First-principles data

1. tetragonal perovskite BaTiO₃: DFT-LDA calculated band gap 1.77 eV [experiment: band gap 3.2 eV (undoped)]